Within PBEsol, AgZrTa in Cmme is found to have a longitudinal acoustic velocity (polycrystalline average) of 3.898 km/s, an aggregate shear-wave velocity VS of 1.632 km/s and a Debye characteristic temperature from elastic data of 207.2 K. Within PBEsol, CaZn3V2O8 in R-3m is found to have a longitudinal acoustic velocity (polycrystalline average) of 6.729 km/s, an aggregate shear-wave velocity VS of 3.223 km/s and a Debye characteristic temperature from elastic data of 484.0 K. Rb2MnI4 in I4/mmm was studied in PBEsol, where its longitudinal acoustic velocity (polycrystalline average) equals 2.279 km/s, its aggregate shear-wave velocity VS equals 1.135 km/s and its Debye characteristic temperature from elastic data equals 110.0 K. Sr2Ga3Ge in Pmm2 was studied in PBEsol, where its longitudinal acoustic velocity (polycrystalline average) equals 4.488 km/s, its aggregate shear-wave velocity VS equals 2.804 km/s and its Debye characteristic temperature from elastic data equals 316.6 K. Ta2Nb3V in R-3m was studied in PBEsol, where its longitudinal acoustic velocity (polycrystalline average) equals 4.994 km/s, its aggregate shear-wave velocity VS equals 2.327 km/s and its Debye characteristic temperature from elastic data equals 302.1 K. Ni2SnO4 in Fd-3m was studied in SevenNet-l3i5 (machine-learned potential) (remark: not the ground state), where its longitudinal acoustic velocity (polycrystalline average) equals 5.659 km/s, its aggregate shear-wave velocity VS equals 2.630 km/s and its Debye characteristic temperature from elastic data equals 392.6 K. Within PET-MAD-S 1.6+D3(BJ) (machine-learned potential), Ag3TaSe4 in P-43m is found to have a longitudinal acoustic velocity (polycrystalline average) of 2.406 km/s, an aggregate shear-wave velocity VS of 1.251 km/s and a Debye characteristic temperature from elastic data of 135.2 K. Within PBEsol, La2YScO8 in Cm is found to have a longitudinal acoustic velocity (polycrystalline average) of 6.170 km/s, an aggregate shear-wave velocity VS of 3.079 km/s and a Debye characteristic temperature from elastic data of 434.2 K. ordered Ba1.5Sr1.5Zn in Immm was studied in PBEsol, where its longitudinal acoustic velocity (polycrystalline average) equals 2.715 km/s, its aggregate shear-wave velocity VS equals 1.648 km/s and its Debye characteristic temperature from elastic data equals 156.1 K. Cu2GaBSe4 in I-4 was studied in PBEsol, where its longitudinal acoustic velocity (polycrystalline average) equals 4.856 km/s, its aggregate shear-wave velocity VS equals 2.602 km/s and its Debye characteristic temperature from elastic data equals 324.3 K. Within SevenNet-l3i5 (machine-learned potential), SrAu2 in Fd-3m is found to have a longitudinal acoustic velocity (polycrystalline average) of 2.709 km/s, an aggregate shear-wave velocity VS of 1.093 km/s and a Debye characteristic temperature from elastic data of 128.4 K. Pt6MgAl in Fm-3m was studied in PBEsol, where its longitudinal acoustic velocity (polycrystalline average) equals 4.630 km/s, its aggregate shear-wave velocity VS equals 2.425 km/s and its Debye characteristic temperature from elastic data equals 329.5 K. Within PBEsol, Cu3In2GaTe6 in Cm is found to have a longitudinal acoustic velocity (polycrystalline average) of 3.530 km/s, an aggregate shear-wave velocity VS of 1.750 km/s and a Debye characteristic temperature from elastic data of 191.3 K. Within PBEsol, Ag3Au3TaNbS8 in C222 is found to have a longitudinal acoustic velocity (polycrystalline average) of 3.158 km/s, an aggregate shear-wave velocity VS of 1.723 km/s and a Debye characteristic temperature from elastic data of 194.0 K. Within PBEsol, Ga2AlP2N in Cm is found to have a longitudinal acoustic velocity (polycrystalline average) of 6.796 km/s, an aggregate shear-wave velocity VS of 3.863 km/s and a Debye characteristic temperature from elastic data of 499.8 K. Hf3InN in Pm-3m was studied in MACE-MPA-0 (machine-learned potential), where its longitudinal acoustic velocity (polycrystalline average) equals 4.500 km/s, its aggregate shear-wave velocity VS equals 2.428 km/s and its Debye characteristic temperature from elastic data equals 309.8 K.